Q: What does DFT-r2SCAN give for rhombohedral V3Mn3RuGa in R-3m?
A: The magnetic moment per atom is 0.37 μB/atom.

Task: estimate the r2SCAN+U result for monoclinic SrTi3O4 in P21.
Answer: magnetic moment per atom 0.00 μB/atom

Task: estimate the DFT-r2SCAN result for MoRh2Cu in I-4m2.
Answer: magnetic moment per atom 0.00 μB/atom

Q: What does DFT-r2SCAN give for LiBa6Ru2Nb8O30 in Amm2?
A: The magnetic moment per atom is 0.00 μB/atom.

Q: What does r2SCAN+U+rVV10 give for monoclinic NiSb2O4 in P21/c?
A: The magnetic moment per atom is 0.00 μB/atom.

Task: estimate the DFT-HSE06 result for tetragonal Cd3MnFe4Ga4S16 in P-42m (remark: the magnetic order is undecided).
Answer: magnetic moment per atom 0.18 μB/atom

Q: What does r2SCAN+U give for orthorhombic CaAgCoF6 in P212121?
A: The magnetic moment per atom is 0.00 μB/atom.

Task: estimate the r2SCAN+U result for monoclinic Li2Cu3O4 in C2/m.
Answer: magnetic moment per atom 0.00 μB/atom

Task: estimate the DFT-r2SCAN result for orthorhombic YSc2Ge in Cmcm.
Answer: magnetic moment per atom 0.00 μB/atom

Q: What does DFT-r2SCAN give for monoclinic IrSbP in P21/c?
A: The magnetic moment per atom is 0.00 μB/atom.

Q: What does r2SCAN+rVV10 give for HgMoSe2 in P-6m2?
A: The magnetic moment per atom is 0.00 μB/atom.

Task: estimate the r2SCAN+rVV10 result for triclinic ZrO(C2O4) in P-1.
Answer: magnetic moment per atom 0.00 μB/atom